When the bond-breaking step that turns adsorbed CH₂OH into adsorbed CHOH plus hydrogen adatom on Al/Rh-terminated RhAl(110) is calculated with harmonic transition-state theory on RPBE//rev-vdW-DF2, the log10 of the forward rate constant in s⁻¹ at 200 °C is 6.0, the log10 of the forward rate constant in s⁻¹ at 300 °C is 7.2, the log10 of the forward rate constant in s⁻¹ at 400 °C is 8.0 and the log10(k_rev/s⁻¹) at 300 °C, per site at unit coverages is 6.4.
When the Cᵢ defect in hexagonal cadmium sulfide (under the most favourable growth conditions for the dopant, Δμ_C = 0 eV relative to the elemental phase) is calculated with r²SCAN+rVV10 with HSE06 band edges (remark: a lower state may be missing; an unsure finite-size correction; not checked against measurements), the defect formation energy at the valence band maximum (q = +4) is 2.35 eV and the defect formation energy at the valence band maximum (q = +3) is 2.51 eV.
We ran harmonic transition-state theory on optB88-vdW//rev-vdW-DF2 on the bond-breaking step that turns adsorbed CH₃NH into adsorbed CH₃N plus hydrogen adatom on Hf/N-terminated HfN(100) (remark: the same calculation in rev-vdW-DF2 missed its lab check on barriers; the program warned about an electronic state) and found that its log10 of the forward rate constant in s⁻¹ at 200 °C is -0.9, its log10 of the forward rate constant in s⁻¹ at 300 °C is 1.8, its log10 of the forward rate constant in s⁻¹ at 400 °C is 3.6 and its log10(k_rev/s⁻¹) at 300 °C, per site at unit coverages is 1.5.
When the Fᵢ defect in monoclinic zirconia (total spin moment of 1 μB in the 0 charge state and 0 μB in the -1 charge state, with a metastable structure in the -1 charge state) is calculated with DD-r²SCAN + one-dimensional multiphonon theory with HSE06 coupling (remark: such values missed their lab check badly, and real capture can be far faster), the electron trapping cross-section at room temperature, direct multiphonon mechanism, trap charge 0 before capture is 8e-22 cm².
We ran PBEsol (partly with r²SCAN force constants) + T-matrix and Boltzmann transport on the Ag_Al defect in sapphire (alumina) (charge state -2, off-center Ag, free-carrier scattering neglected, defect concentration 1×10²⁰ cm⁻³) (remark: the same calculation in r2SCAN missed its lab check on dopants that give free carriers; the defect's scattering is probably a little low; may not be converged in the phonon mesh) and found that its lattice thermal conductivity perpendicular to the c axis at room temperature is 24.0 W m⁻¹ K⁻¹ and its lattice thermal conductivity along the c axis at room temperature is 24.4 W m⁻¹ K⁻¹.
We ran PBEsol on HSE06 geometries on the Feᵢ defect in beta-silicon nitride [P6₃/m, No. 176] (charge +2, spin 2, about Ci symmetry, nucleus: Si with 4 N at 1.72 to 1.78 Å, 3.47 Å from the atom with the most spin, mean of 2 alike, the 3rd highest in isotropic coupling's size of 3 such) (remark: the isotropic part lacks core polarization) and found that its isotropic hyperfine constant a(²⁹Si) is -0.21 MHz and its anisotropic part b of the silicon-29 hyperfine interaction (where A∥ = a + 2b) is -0.33 MHz.
We ran LAK on r²SCAN geometries on an O atom (bonded to 2 In, 1 Ga and 1 Zn; 2.53 Å from the defect) at an O vacancy holding two H (charge +2; as one H on metal and a hydroxyl; the missing O was bonded to 2 In and 2 Ga; nearest metals Ga at 1.8 Å, In at 2.0 Å, Ga at 2.4 Å, In at 2.6 Å and In at 3.7 Å) in a-InGaZnO₄ (cooling rate 270 K/ps) (remark: such values missed their lab check; a learned potential made the glass) and found that its NQCC C_Q for ¹⁷O is 4.04 MHz.
When a Si atom (in SiH3; bonded to 3 H, and to 2 Hf of the surface) of reacted Si2H6 (split into SiH3 (on O) and SiH3 (on Hf)) on bare monoclinic HfO2(-111) (coverage 0.76 per nm²) is calculated with PBEsol ΔSCF on r²SCAN+rVV10 geometries (remark: not checked against measurements; other products may be lower), the Si 2p3/2 core-level shift with respect to Si bound to 3 H and another Si in gaseous Si₂H₆ is -2.05 eV.
When gaseous SnC3ClH7O in the saturated vapor over solid Sn2(OiPr)2Cl2 (molecular solid, space group: P21/c, formula units per primitive cell: 2) is calculated with rev-vdW-DF2 (remark: this method missed its lab check on differences between like compounds; melting and decomposition are ignored; this method overstates metal-organics' vapor pressures, on average over tenfold; the molecule's bonding changes as it leaves the crystal; this functional's sublimation energies depend on the pseudopotentials), the vapour-phase mole fraction at the temperature where the vapour pressure reaches 1 Torr is 0.0030.
When the reaction Hf* + 4 F* + 2 SiH4(g) → Hf vacancy + HfH2F2(g) + 2 SiH3F(g) at a top Hf atom (originally bonded to already come out onto the surface, 6.3 Å from its site, and has 6 F) on fluorinated m-HfO₂(1̄11), F areal density 18.3 × 10¹⁴ cm⁻² (after surface restructuring, in a cell of 1.31 nm²) is calculated with r²SCAN+rVV10 (remark: this method missed its lab check on which materials etch; the surface has many rebuilt forms, and lower ones may exist; the surface is metastable, as it has a lower form), the ΔE_rxn per atom removed (overall reaction) is 5.04 eV.
When Ta(HCl)NCl adsorbed on the N-terminated (101̄1) surface of ε-TaN is calculated with rev-vdW-DF2 (remark: this method missed its lab check; some starts fell apart, so it may be short-lived), the formation energy relative to Ta(s), HCl(g), NH₃(g) and H₂(g) is -3.35 eV.
When lanthanum-doped tetragonal ZrO₂ (space group P42/nmc) with La on 6.25% of its cation sites and compensating vacancies on 1.56% of its O sites (+3% biaxial strain relative to the polar phase's (111) plane, lowest-energy orientation for this phase, one Zr₃₀La₂O₆₃ SQS cell) is calculated with r²SCAN (remark: not checked against measurements; the tetragonal cell is distorted, and is tetragonal only on average), the one third of the trace of the optical dielectric tensor is 4.90.
We ran transition-state theory on optB88-vdW//r²SCAN+rVV10 on the reaction [C7H5O]* + HfCl4 → Cl* + [C7H5O]HfCl3* at a full inhibitor layer of benzaldehyde (bound by benzaldehyde → C7H5O* + ½ H2; 2.5 per nm²) on bare Ru(0001) surface (10 Pa gas pressure, 1.57 nm² cell) (remark: not checked against measurements; an unconfirmed saddle; with estimated vibrations) and found that its activation energy for reaction out of the adsorbed state from the Arrhenius equation at 250 °C is 1.10 eV, its log10[k(250 °C)/s⁻¹] for the adsorbed precursor state reacting is 2.5, its log10 of the reverse rate constant in s⁻¹ at 250 °C is 2.4 and its log10(forward TOF / s⁻¹) at 250 °C, without the back reaction is 0.2.
We ran r²SCAN on Cu at the coincidence boundary between Ru (0001) and 3C-SiC (111) terminated by Si (solute on the most open Ru site, one per 0.76 nm², 4:3 cell match, 30° rotation, SiC strain 1.4% and 1.4%) (remark: not checked against measurements; an idealized interface, with no sites tried inside the SiC) and found that its energy of the segregated solute minus that of the solute on a substitutional site in bulk Ru is -0.55 eV.
We ran r²SCAN-D4//ωB97X-D3(BJ) on the gas-phase DEA reaction RhF₂(OH) + e⁻ → RhF(OH)⁻ + F (remark: not checked against measurements) and found that its thermochemical threshold at 0 K is 1.30 eV.
We ran r²SCAN on a Ga atom (bonded to 4 O; 3.48 Å from the defect) at an O vacancy holding one H (charge +1; as H on metal; the missing O was bonded to 2 In and 2 Ga; nearest metals In at 2.2 Å, Ga at 2.4 Å, Ga at 2.4 Å, In at 2.8 Å and Ga at 3.4 Å) in a-In-Ga-O (cation ratio In:Ga = 1:1) (remark: such values missed their lab check; a learned potential made the glass) and found that its ⁷¹Ga quadrupolar coupling constant C_Q is -14.5 MHz and its quadrupole asymmetry parameter η is 0.70.
When the F_O-P_Si complex in α-quartz silica (charge state -2) is calculated with r²SCAN, the mean Bader charge on 2 O atoms at 3.7 Å from the defect centre is -1.62 e, the Bader charge of one O atom 3.8 Å from the defect center is -1.61 e, the Bader charge of one O atom 4.0 Å from the defect center is -1.60 e, the Bader charge of one Si atom 4.1 Å from the defect center is 3.22 e, the Bader charge of one O atom 4.5 Å from the defect center is -1.61 e and the Bader charge of one O atom 4.7 Å from the defect center is -1.61 e.
We ran HSE06 on H_i point defect near the interface of a-Al₂O₃ on a-InGaZn₄O₇ (on the a-InGaZn₄O₇ side, 1.2 Å from interface 1, bonds: 1 O at charge +1, 1 In at charge -1) (remark: one site in one model; shallow levels aren't counted; its depth differs with its charge) and found that its stable defect charge from VBM to CBM of amorphous InGaZn₄O₇ is 1 e.
When an isolated pair of neutral Mo and Cd atoms (lowest electronic state found, relative to the separate atoms) is calculated with scalar-relativistic LDA (remark: not checked against measurements), the interatomic potential at 0.35 Å is 8056.3 eV, the interatomic potential at 0.4 Å is 5530.5 eV, the interatomic potential at 0.45 Å is 3931.4 eV, the interatomic potential at 0.5 Å is 2894.7 eV, the interatomic potential at 0.6 Å is 1661.6 eV and the interatomic potential at 0.7 Å is 974.7 eV.
We ran rev-vdW-DF2 on MoO(C2H4)F3 adsorbed on Mo(110) and found that its Mo-C bond length of the adsorbed species is 2.28 Å, its carbon–carbon bond length in the adsorbate is 1.50 Å, its max. Mo-F bond length (adsorbate) is 2.12 Å and its Mo-O bond length of the adsorbed species is 2.08 Å.
We ran LDA on wurtzite AlN alloyed with In at 16.7% of cation sites, with In filling contiguous (0001) planes in turn (Al₄₀In₈N₄₈ periodic cell, no epitaxial constraint, relaxed lattice, free of domain walls) (remark: the same calculation in r2SCAN+rVV10 missed its lab check) and found that its piezoelectric coefficient d33 is 5.4 pm/V, its piezoelectric coefficient d31 is -2.5 pm/V, its piezoelectric coefficient d15 is -4.4 pm/V and its clamped-film piezoelectric coefficient d33,f along c is 3.88 pm/V.
We ran HSE06 on r²SCAN+rVV10 geometries on Co-doped antipolar orthorhombic Pbca Hf₀.₅Zr₀.₅O₂ with 3.12% Co on the cation sites and 1.56% charge-compensating O vacancies on the O sites (stress-free, Zr₁₆Hf₁₅CoO₆₃ SQS supercell, one configuration) (remark: not checked against measurements) and found that its energy difference from the polar Pca2_1 phase, E − E(Pca2_1) is -7.4 meV per formula unit.
When the gas-phase DEA channel Ta(NH₂)₃ + e⁻ → Ta(NH₂)₂ + NH₂⁻ is calculated with r²SCAN-D4//ωB97X-D3(BJ) (remark: not checked against measurements), the thermochemical threshold at 0 K is 3.62 eV.
We ran r²SCAN-D4//ωB97X-D3(BJ) on the gas-phase dissociation PMe2(NCO) → PMe(NCO) + CH3 (remark: not checked against measurements) and found that its bond strength (BDE, 0 K) is 2.73 eV.